BeZr₆Cl₁₂ in R3̄, #148 | r²SCAN+rVV10 | enthalpy of formation: -2.0 eV/atom
LaTcSi in P4/nmm, #129 | DFT (r2SCAN) | enthalpy of formation: -0.6 eV/atom
SnICl in Pnma, #62 | r²SCAN+rVV10 | enthalpy of formation: -0.9 eV/atom
thorium nitride bromide in P4/nmm, #129 | r²SCAN+rVV10 | enthalpy of formation: -2.3 eV/atom